Computed values

Task: estimate the r2SCAN+rVV10 result for an Au interstitial defect in orthorhombic Sb$_2$S$_3$.
Answer: d$_{min}$(Au–S), q = +3 2.32 Å, d$_{min}$(Au–S), q = +1 2.29 Å and d$_{min}$(Au–S), q = -1 2.54 Å